Compound & Space group & System & Theory & Remark & Result \\
\hline
β-silicon carbide & - & substitutional Bi impurity at the C site, q = +1, without phonon-carrier scattering & PBEsol (partly with r2SCAN force constants) + T-matrix and Boltzmann transport & the same calculation in r2SCAN missed its lab check on dopants that give free carriers; the defect's scattering is probably a little low & κ$_L$ at room temperature with 1 × 10¹⁷ defects/cm³ 479 W m⁻¹ K⁻¹; κ$_L$ at room temperature with 1 × 10¹⁸ defects/cm³ 454 W m⁻¹ K⁻¹; κ$_{lat}$(300 K) at a defect concentration of 1×10¹⁹ cm⁻³ 345 W m⁻¹ K⁻¹; phononic thermal conductivity at room temperature with 1 × 10²⁰ defects per cubic centimeter 141 W m⁻¹ K⁻¹ \\
carbon & #227 & Si interstitial, charge q = 0, 2S = 2 & PBEsol (partly with r2SCAN force constants) + T-matrix and Boltzmann transport & the same calculation in r2SCAN missed its lab check; leaves out scattering by the defect's spin or reorientation; rough, as it's largely extrapolated to long waves; from a small supercell, whose images affect the defect strongly & k$_L$ (300 K, defect conc. 1e21 cm⁻³) 200 W m⁻¹ K⁻¹ \\
BN & F-43m & Hf on B's site, charge +1, no free-carrier scattering, 1e20 defects/cm³ & PBEsol (partly with r2SCAN force constants) + T-matrix and Boltzmann transport & the same calculation in r2SCAN missed its lab check on dopants that give free carriers; the defect's scattering is probably a little low; from a small supercell, whose images affect the defect strongly & lattice thermal conductivity κ$_L$ at room temperature for a boundary mean free path of 20 nm 56.4 W m⁻¹ K⁻¹; lattice thermal conductivity κ$_L$ at room temperature for a boundary mean free path of 100 nm 132 W m⁻¹ K⁻¹; lattice thermal conductivity κ$_L$ at room temperature for a boundary mean free path of 1000 nm 208 W m⁻¹ K⁻¹ \\
wurtzite AlN & P63mc & Fe on Al's site, charge +1, 4 unpaired electrons, no free-carrier scattering, averaged over directions & HSE06 (partly with r2SCAN force constants) + T-matrix and Boltzmann transport & the same calculation in r2SCAN missed its lab check on dopants that give free carriers; the defect's scattering is probably a little low; leaves out scattering by the defect's spin or reorientation & κ$_L$ at room temperature with 1 × 10¹⁷ defects/cm³ 339 W m⁻¹ K⁻¹; κ$_L$ at room temperature with 1 × 10¹⁸ defects/cm³ 333 W m⁻¹ K⁻¹; κ$_{lat}$(300 K) at a defect concentration of 1×10¹⁹ cm⁻³ 289 W m⁻¹ K⁻¹; phononic thermal conductivity at room temperature with 1 × 10²⁰ defects per cubic centimeter 161 W m⁻¹ K⁻¹; k$_L$ (300 K, defect conc. 1e21 cm⁻³) 56.3 W m⁻¹ K⁻¹ \\
alpha-gallium oxide & #167 & substitutional Sb impurity at the Ga site, direction-averaged, q = +2, n$_{def}$ = 1e20 cm⁻³, carrier-phonon scattering not included & HSE06 (partly with r2SCAN force constants) + T-matrix and Boltzmann transport & the same calculation in r2SCAN missed its lab check on dopants that give free carriers; the defect's scattering is probably a little low & κ$_{lat}$ at room temperature with the defect modeled as a pure force-constant perturbation 13.9 W m⁻¹ K⁻¹ \\
sapphire (alumina) & - & substitutional F impurity at the O site, direction-averaged, q = +1, n$_{def}$ = 1e20 cm⁻³, carrier-phonon scattering not included & HSE06 (partly with r2SCAN force constants) + T-matrix and Boltzmann transport & the same calculation in r2SCAN missed its lab check on dopants that give free carriers & lattice thermal conductivity at room temperature with defect scattering from the mass difference only 37.3 W m⁻¹ K⁻¹ \\
indium gallium zinc oxide & #160 & substitutional Ta impurity at the In site, ordered cell, q = +2, no phonon-electron scattering, n$_{def}$ = 1e20 cm⁻³, isotropic average & PBEsol (partly with r2SCAN force constants) + T-matrix and Boltzmann transport & the same calculation in r2SCAN missed its lab check on dopants that give free carriers; the defect's scattering is probably a little low; the real, disordered material conducts heat much less well & lattice thermal conductivity κ$_L$ at room temperature for a boundary mean free path of 20 nm 4.67 W m⁻¹ K⁻¹; lattice thermal conductivity κ$_L$ at room temperature for a boundary mean free path of 100 nm 7.76 W m⁻¹ K⁻¹; lattice thermal conductivity κ$_L$ at room temperature for a boundary mean free path of 1000 nm 13.0 W m⁻¹ K⁻¹ \\
monoclinic hafnium oxide & #14 & substitutional C impurity at the O site, 3-fold O site, q = -2, 1e20 cm⁻³ defects, no phonon-carrier scattering, isotropic average & PBEsol (partly with r2SCAN force constants) + T-matrix and Boltzmann transport & the same calculation in r2SCAN missed its lab check on dopants that give free carriers; the defect's scattering is probably a little low; the host's anharmonic force constants fit less well than usual & lattice thermal conductivity κ$_L$ at room temperature for a boundary mean free path of 20 nm 4.71 W m⁻¹ K⁻¹; lattice thermal conductivity κ$_L$ at room temperature for a boundary mean free path of 100 nm 7.05 W m⁻¹ K⁻¹; lattice thermal conductivity κ$_L$ at room temperature for a boundary mean free path of 1000 nm 9.68 W m⁻¹ K⁻¹ \\
MgO & Fm-3m & Li on Mg's site, charge -1, no free-carrier scattering, 1e20 defects/cm³ & r2SCAN + T-matrix and Boltzmann transport & this method missed its lab check on dopants that give free carriers; the defect's scattering is probably a little low & lattice thermal conductivity κ$_L$ at room temperature for a boundary mean free path of 20 nm 18.2 W m⁻¹ K⁻¹; lattice thermal conductivity κ$_L$ at room temperature for a boundary mean free path of 100 nm 29.8 W m⁻¹ K⁻¹; lattice thermal conductivity κ$_L$ at room temperature for a boundary mean free path of 1000 nm 40.6 W m⁻¹ K⁻¹ \\
diamond-cubic Ge & Fd-3m & Mg on Ge's site, charge -2, no free-carrier scattering & HSE06 (partly with r2SCAN force constants) + T-matrix and Boltzmann transport & the same calculation in r2SCAN missed its lab check on dopants that give free carriers & κ$_L$ at room temperature with 1 × 10¹⁷ defects/cm³ 66.4 W m⁻¹ K⁻¹; κ$_L$ at room temperature with 1 × 10¹⁸ defects/cm³ 65.4 W m⁻¹ K⁻¹; κ$_{lat}$(300 K) at a defect concentration of 1×10¹⁹ cm⁻³ 58.6 W m⁻¹ K⁻¹; phononic thermal conductivity at room temperature with 1 × 10²⁰ defects per cubic centimeter 38.5 W m⁻¹ K⁻¹; k$_L$ (300 K, defect conc. 1e21 cm⁻³) 15.8 W m⁻¹ K⁻¹ \\
c-boron arsenide & - & Ta interstitial, +1 charge state, 1 × 10²⁰ defects per cm³, excluding phonon scattering by free carriers & HSE06 (partly with r2SCAN force constants) + T-matrix and Boltzmann transport & the same calculation in r2SCAN missed its lab check on dopants that give free carriers; from a small supercell, whose images affect the defect strongly & phonon thermal conductivity at room temperature including only the defect's force-constant perturbation and not its mass 78.5 W m⁻¹ K⁻¹ \\
zinc-blende indium arsenide & - & substitutional Ti impurity at the In site, +1 charge state, 1 × 10²⁰ defects per cm³, excluding phonon scattering by free carriers & PBEsol (partly with r2SCAN force constants) + T-matrix and Boltzmann transport & the same calculation in r2SCAN missed its lab check on dopants that give free carriers; the defect's scattering is probably a little low; the host's gap nearly or wholly closes in this functional & κ$_{lat}$ at room temperature with the defect modeled as a pure force-constant perturbation 13.3 W m⁻¹ K⁻¹ \\